InGa2P2As in Cm
functional: r2SCAN
⟨dNN⟩ (As site, 4-fold coordination): 2.497 Å

CdAsP in C2
functional: r2SCAN
⟨dNN⟩ (As site, 4-fold coordination): 2.561 Å